PBEsol ΔSCF on r²SCAN geometries gives Y on La's site next to interstitial H in hexagonal La2O3 in P-3m1 (charge -1, atom: Y with 7 O at 2.20 to 2.85 Å, part of the defect) (remark: such values missed their lab check, which had only other elements) a core-level Y 3d binding-energy shift (relative to Y on La's site at charge 0) of -0.20 eV.